First-principles data

Cr_Mo with adjacent adsorbed H in monolayer 2H-MoTe$_2$ without substrate
functional: HSE06
remark: a charge is only barely stable
preferred charge state when the Fermi level lies at the middle of the band gap: 0.00 e
q$_{max}$ (stable charge states): 1 e
most negative stable charge state: -2 e

NH$_3$ substituting for S in freestanding monolayer 2H-WS$_2$
functional: dielectric-dependent range-separated hybrid r2SCAN
preferred charge state when the Fermi level lies at the middle of the band gap: 0.00 e
q$_{max}$ (stable charge states): 1 e
most negative stable charge state: -1 e